{"formula": "adsorbate-free In2O3(111) in the bixbyite structure", "case": "surface O atom (bonded to 3 In, and to C of the adsorbate; 0.1 Å above the adsorbate-free surface's top heavy atom) beside intact adsorbed acetic acid, adsorbate coverage of 0.56 per nm²", "xc": "r2SCAN on r2SCAN+rVV10 geometries", "remark": "at best metastable, as a reacted form is lower", "Q_Bader of O (ground state) [e]": -1.20, "q_Bader(O) with the core hole (hole charge included) [e]": -0.75}
{"formula": "cubic Y2O3", "sg": "Ia-3", "case": "Ge on Y's site next to interstitial O, charge +1, on the Y site with 6 O at 2.25 to 2.33 Å, atom: O with 1 O at 1.48 Å, 1 Ge at 1.92 Å and 2 Y at 2.48 to 2.69 Å, part of the defect", "xc": "r2SCAN", "QTAIM atomic charge of O in the ground state [e]": -0.72, "O Bader charge variation ΔQ with respect to the perfect lattice [e]": 0.75}